Computed values

| Compound | System | Functional | Remark | Zn 1s XPS binding energy shift (initial-state approximation) referenced to the mean of all Zn sites in the defect-free film [eV] | Zn 1s binding energy shift in the initial-state approximation, relative to the same atom without the defect [eV] |
|---|---|---|---|---|---|
| amorphous In-Ga-Zn oxide (In:Ga:Zn = 5:1:3) | Zn atom (bonded to 4 O; 3.05 Å from the defect) at interstitial H (charge -1; as H on metal; nearest metals Zn at 1.7 Å, Zn at 1.9 Å, In at 2.3 Å, Ga at 2.4 Å and Zn at 3.1 Å) | r2SCAN meta-GGA | not checked against measurements; a learned potential made the glass; usually not the lowest form at this charge; without the cell's charged background, about 0.2 eV higher per unit of positive charge; with the core hole its sign may differ | -0.09 | 0.04 |
| amorphous In-Zn mixed oxide with a molar In-to-Zn ratio of 1:5 | Zn atom (bonded to 4 O; 3.94 Å from the defect) at an O vacancy holding one H (charge +1; as H on metal; the missing O was bonded to 4 Zn; nearest metals Zn at 1.9 Å, Zn at 2.0 Å, Zn at 2.2 Å, Zn at 2.3 Å and Zn at 2.7 Å) | r2SCAN meta-GGA | not checked against measurements; a learned potential made the glass; without the cell's charged background, about 0.2 eV higher per unit of positive charge; with the core hole its sign may differ | 0.49 | 0.13 |
| amorphous Ga-Zn oxide (Ga:Zn = 1:5) | Zn atom (bonded to 5 O; to 4 O without the defect; 2.49 Å from the defect) at interstitial H (charge +1; as a hydroxyl; nearest metals Zn at 2.5 Å, Zn at 2.5 Å, Ga at 2.7 Å, Zn at 2.9 Å and Zn at 3.3 Å) | r2SCAN meta-GGA | not checked against measurements; a learned potential made the glass; without the cell's charged background, about 0.2 eV higher per unit of positive charge; with the core hole its sign may differ | 0.49 | 0.23 |
| amorphous In-Zn oxide (In:Zn = 1:2) | Zn atom (bonded to 4 O; 3.52 Å from the defect) at an O vacancy holding one H (charge +1; as H on metal; the missing O was bonded to 4 Zn; nearest metals Zn at 1.8 Å, Zn at 1.8 Å, Zn at 2.0 Å, Zn at 2.4 Å and Zn at 3.1 Å) | r2SCAN meta-GGA | not checked against measurements; a learned potential made the glass; without the cell's charged background, about 0.2 eV higher per unit of positive charge; with the core hole its sign may differ | 0.27 | 0.04 |
| amorphous In-Zn mixed oxide with a molar In-to-Zn ratio of 2:1 | Zn atom (bonded to 4 O; 3.49 Å from the defect) at interstitial H (charge -1; as a hydroxyl; nearest metals In at 2.6 Å, In at 2.8 Å, In at 2.8 Å, In at 2.8 Å and In at 3.2 Å) | r2SCAN meta-GGA | not checked against measurements; a learned potential made the glass; it may ionize in a larger cell; metals trap two of the electrons, and in HSE06 such forms are almost never as stable as charge +1; includes a lasting rearrangement of the glass; without the cell's charged background, about 0.2 eV higher per unit of positive charge; with the core hole its sign may differ | 0.11 | 0.33 |
| amorphous Ga-Zn mixed oxide with a molar Ga-to-Zn ratio of 2:1 | Zn atom (with a share of the trapped electrons; neighbours O at 2.06, 2.09 and 2.10 Å; nearest metal Ga at 2.41 Å; 1.31 Å from the defect) at an O vacancy (charge 0; the missing O was bonded to 2 Ga and 1 Zn; nearest metals Zn at 1.3 Å, Ga at 1.6 Å, Ga at 2.8 Å, Ga at 3.2 Å and Ga at 3.5 Å) | r2SCAN meta-GGA | not checked against measurements; a learned potential made the glass; includes a lasting rearrangement of the glass; with the core hole its sign may differ | 1.11 | 0.68 |
| amorphous In-Zn mixed oxide with a molar In-to-Zn ratio of 1:1 | Zn atom (bonded to 3 O; to 4 O without the defect; 1.42 Å from the defect) at an O vacancy (charge 0; the missing O was bonded to 1 In and 2 Zn; nearest metals Zn at 1.4 Å, Zn at 1.7 Å, In at 1.9 Å, Zn at 3.4 Å and Zn at 3.5 Å) | r2SCAN meta-GGA | not checked against measurements; a learned potential made the glass; with the core hole its sign may differ | 1.39 | 1.29 |
| a-InGaZnO (In:Ga:Zn = 2:1:2) | Zn atom (bonded to 4 O; 3.11 Å from the defect) at interstitial H (charge -1; as a hydroxyl; nearest metals Zn at 2.5 Å, In at 2.7 Å, In at 2.8 Å, In at 3.0 Å and Zn at 3.1 Å) | r2SCAN meta-GGA | not checked against measurements; a learned potential made the glass; metals trap two of the electrons, and in HSE06 such forms are almost never as stable as charge +1; includes a lasting rearrangement of the glass; without the cell's charged background, about 0.2 eV higher per unit of positive charge; with the core hole its sign may differ | -0.27 | 0.13 |